DFT results

compound, space group, theory, remark, result
RuFeSr2O6, Fm-3m, r²SCAN+U, -, density 5.87 g/cm³
PuLiCs2At6, Fm-3m, r²SCAN+rVV10, -, "electrons per atom (filled shells, At 6p) 5.4; band centre from the Fermi level (filled shells, At 6p) -2.25 eV"
lithium vanadium oxyfluoride, C2/m, r²SCAN+U, -, field gradient Vzz (Li) 0.028 ×10²¹ V/m²; field gradient's asymmetry (Li) 0.01; quadrupole coupling size (Li) 0.027 MHz; highest NQR line (Li) 0.013 MHz; field gradient Vzz (V) 6.19 ×10²¹ V/m²; field gradient's asymmetry (V) 0.82
NiGdGe3, Cmmm, r²SCAN, -, volume 18.1 Å³/atom
Rh2CoScC, P4/mmm, r²SCAN, -, "electrons per atom (filled shells, Sc 3d) 1.7; band centre from the Fermi level (filled shells, Sc 3d) -3.06 eV; electrons per atom (filled shells, Co 3d) 7.8; band centre from the Fermi level (filled shells, Co 3d) -2.09 eV; electrons per atom (filled shells, Rh 4d) 8.1; band centre from the Fermi level (filled shells, Rh 4d) -3.35 eV"
SrCaCuTe3, Cmcm, r²SCAN+rVV10, -, reflectance (450 nm) 21 %; reflectance (550 nm) 16 %; reflectance (633 nm) 10 %; reflectance (650 nm) 9 %
KRb5I6, C2/m, r²SCAN shifted to the HSE06 gap + spin-orbit coupling, -, refractive index at long wavelengths 1.70; electronic permittivity 2.90; refractive index at 589 nm 1.74; birefringence at long wavelengths 0.000; birefringence at 589 nm 0.000; Abbe number 26
Fe2Y7Se2, Imm2, r²SCAN, -, largest spin moment within a sphere 2.52 μB; best other order less best altermagnet -10 meV per magnetic atom
GaCo2Ti2, P4/mbm, r²SCAN, -, mean interband ε2 from 800 to 2500 nm 38
CaGeO3 wollastonite, P-1, r²SCAN, -, elastic constant (C11) 172 GPa; elastic constant (C12) 48.4 GPa; elastic constant (C13) 49.0 GPa; elastic constant (C22) 161 GPa; elastic constant (C23) 61.6 GPa; elastic constant (C33) 147 GPa
MnCrNbTa, P4mm, r²SCAN, -, interband ε2 (0.5 eV) 24; interband ε2 (0.75 eV) 26; interband ε2 (1 eV) 23; interband ε2 (1.25 eV) 22; interband ε2 (1.5 eV) 24; interband ε2 (2 eV) 28
C8H10ClNO3, P-1, r²SCAN+rVV10, -, mean Bader basin volume (C) 9.6 Å³; mean Bader basin volume (H) 4.1 Å³; mean Bader basin volume (O) 17.8 Å³; mean Bader basin volume (N) 13.8 Å³; mean Bader basin volume (Cl) 32.0 Å³
SnLaCa, P4/nmm, r²SCAN, -, unscreened plasma energy of free electrons 1.71 eV; least unscreened plasma energy over polarisations 1.62 eV; lowest plasmon 11.96 eV; sunlight absorbed by an opaque piece 56 %; daylight through a 10 nm film 29 %; width of hyperbolic range 0.00 eV
Pt8La3Sr, R3m, r²SCAN, -, states at the Fermi level 0.52 per eV per atom
Ti, Fmmm, r²SCAN, -, "electrons per atom (filled shells, Ti 3d) 3.0; band centre from the Fermi level (filled shells, Ti 3d) -1.05 eV"
PdBiTeO6, P-31c, r²SCAN, -, largest spin moment within a sphere 0.56 μB
SnZnPt6, P4/mmm, r²SCAN, -, elastic constant (C11) 305 GPa; elastic constant (C12) 192 GPa; elastic constant (C13) 189 GPa; elastic constant (C33) 297 GPa; elastic constant (C44) 87.6 GPa; elastic constant (C66) 90.4 GPa
Pt5Rh2Ni5, C2/m, r²SCAN, -, elastic constant (C46) -1.8 GPa
Zn2Cu3Ba, P6/mmm, r²SCAN, -, reflectance (450 nm) 46 %; reflectance (550 nm) 70 %; reflectance (633 nm) 77 %; reflectance (650 nm) 78 %
BaSr3Cu8B8O24, P222, r²SCAN+U, -, "electrons per atom (filled shells, O 2p) 5.1; band centre from the valence band top (filled shells, O 2p) -3.52 eV"
MgAu5As, P4/mmm, r²SCAN, -, states at the Fermi level per eV per atom of its element (Au 5d) 0.10; states at the Fermi level per eV per atom of its element (As 4s) 0.036; states at the Fermi level per eV per atom of its element (As 4p) 0.60
Sr3Bi2O, Cmcm, r²SCAN+rVV10, "metallic, and in good metals electrons carry most of the heat", bulk over shear modulus 1.70; longitudinal sound speed 3.31 km/s; transverse sound speed 1.90 km/s; mean sound speed 2.11 km/s; Debye temperature 201 K; minimum lattice thermal conductivity 0.41 W/(m K)
MoP2O8, P21212, r²SCAN+rVV10, -, electron effective mass 6.40 m_e
IrNi2Co, Pmm2, r²SCAN, -, volume 11.8 Å³/atom
SnPd4Sc3, P4/mmm, r²SCAN, -, field gradient Vzz (Pd) 4.58 ×10²¹ V/m²; field gradient's asymmetry (Pd) 0.61; quadrupole coupling size (Pd) 73.1 MHz; highest NQR line (Pd) 20.6 MHz; field gradient Vzz (Sn) 3.82 ×10²¹ V/m²; field gradient's asymmetry (Sn) 0.00
NiCoSb, P4/nmm, r²SCAN, -, "electrons per atom (filled shells, Sb 5p) 3.7; band centre from the Fermi level (filled shells, Sb 5p) -4.00 eV"
Sr8Ga2O, C2/m, r²SCAN+rVV10, -, states at the Fermi level 0.49 per eV per atom
MgMoO4·H2O, P-1, r²SCAN, -, r2SCAN gap without the coupling 4.58 eV
Cu2Mg5La, Immm, r²SCAN, -, colour CIELAB (L*) 88; colour CIELAB (a*) -2; colour CIELAB (b*) 11; colour CIELAB (C*) 12
NdFe4Al8, I4/mmm, r²SCAN, -, mean Bader charge (Nd) 1.30 e; mean Bader charge (Fe) -1.65 e; mean Bader charge (Al) 0.66 e
Ti4Ir2Pt3, C2/m, r²SCAN, -, mean Bader charge (Ti) 1.51 e; mean Bader charge (Ir) -1.21 e; mean Bader charge (Pt) -1.22 e
Cd2MnI6, P-31m, r²SCAN+U+rVV10 shifted to the HSE06 gap, -, refractive index at 589 nm (across c) 2.34; refractive index at 589 nm (along c) 2.29